Simulation summary

crystal  space group  method  remark  m_e* [m₀]
Cu2Ti3O8  C2/m  DFT-r2SCAN  doubtful  3.28